First-principles data

We ran DFT (PBEsol) on ordered HgSe₀.₂₅Te₀.₇₅ (P3m1) and found that its lowest optical-branch frequency at the BZ center (negative for an imaginary mode) is 16.81 cm-1.
We ran DFT (PBE) on InBAs₂ (P-4m2) (+4.5% isotropic strain within the (001) plane) and found that its lattice constant a is 3.954 Å, its length of lattice vector c is 5.640 Å, its mass per unit volume is 5.188 g/cm3, its average nearest-neighbor distance is 2.351 Å, its shortest In–neighbor distance in the first coordination shell is 2.624 Å and its maximum distance from In to its first-shell neighbors is 2.624 Å.
We ran LAK on Nb6WC2N5 (P3m1) (+1% biaxial strain in the (0001) plane) and found that its electronic DOS in a window of about ±0.4 eV centered on the Fermi energy is 0.278 states/eV per atom.
When ordered RuCl₁.₅Br₁.₅ (Amm2) (ε = +3% along [100], all other strain components zero) is calculated with vdW-DF-C09, the electronic DOS in a window of about ±0.2 eV centered on the Fermi energy is 0.762 states/eV per atom, the total energy per atom referenced to zero strain is 7.131 meV per atom and the uniaxial normal stress (compression negative) is 2.899 GPa.
When ordered Si₀.₅Sn₀.₅ (P6₃/mmc) is calculated with DFT-LDA, the electronic DOS in a window of about ±0.2 eV centered on the Fermi energy is 0.518 states/eV per atom and the mean magnitude of the group velocity on the Fermi surface is 10.60 10⁵ m/s.
When Ti₂Fe₄SnC (P4/mmm) is calculated with SevenNet-l3i5 (machine-learned potential) (remark: doubtful: it relaxed to a cell whose proportions differ from the given one's by over 8%), the mean atomic volume is 12.1 Å³/atom.
When vanadium monoselenide (Cmcm) (at 4 gigapascals) is calculated with mBJ, the largest local magnetic moment (spin contribution) is 2.227 Bohr magnetons.
We ran DFT (PBEsol) on scandium tantalate (P2₁) and found that its lowest optical-branch frequency at the BZ center (negative for an imaginary mode) is 122.4 cm-1.
We ran DFT (PBEsol) on SnGe (P-6m2) (+1% biaxial strain in the (11-20) plane) and found that its electronic DOS in a window of about ±0.2 eV centered on the Fermi energy is 0.058 states/eV per atom, its total energy per atom referenced to zero strain is 1.810 meV per atom and its average of the two in-plane principal stresses (tension taken as positive) is 1.100 GPa.
We ran GW (G0W0 from PBE) on cubic BaZrO3 (Pm-3m) (at 4.5 GPa) and found that its theoretical minimum direct band gap is 4.823 eV. Measurements on BaZrO3 (cubic perovskite, Pm-3m) at ambient pressure find a smallest direct gap of 5.3 eV (Γ-Γ).
We ran DFT (PBE) on Zr₂CN (P-1) and found that its theoretical VBM–CBM gap is 0.00 eV.
When TaW (Cmmm) (ε = -4.5% along [010], all other strain components zero) is calculated with MACE-MPA-0 (machine-learned potential) (remark: without LO-TO splitting), the ω_max(Γ) is 219 cm-1.
We ran DFT (PBEsol) on Fe₂Co₂BC (Pm) (uniaxial strain ∥ [100]: -3%) and found that its electronic DOS in a window of about ±0.2 eV centered on the Fermi energy is 0.836 states/eV per atom, its spin polarization ratio near the Fermi energy is -54.53 %, its largest local magnetic moment (spin contribution) is 1.750 Bohr magnetons, its total energy per atom referenced to zero strain is 4.197 meV per atom and its uniaxial normal stress (compression negative) is -4.803 GPa.
When InAlS₃ (R3c) (-1% isotropic strain within the (0001) plane) is calculated with DFT (PBEsol), the directionally averaged hole effective mass (harmonic mean) is 0.633 mₑ.
We ran DFT (PBE) on beta-CoGa (uniaxial strain ∥ [110]: -3.6%) (remark: without LO-TO splitting) and found that its ω_max(Γ) is 241 cm-1.
We ran rev-vdW-DF2 on a 2D slab of ordered Sn₀.₅Ge₀.₅Se₀.₅Te₀.₅ and found that its lattice constant a is 4.197 Å, its unit cell dimension b is 4.594 Å, its average nearest-neighbor distance is 2.729 Å, its thickness excluding van der Waals radii is 8.738 Å, its shortest Ge–neighbor distance in the first coordination shell is 2.548 Å and its maximum distance from Ge to its first-shell neighbors is 2.823 Å.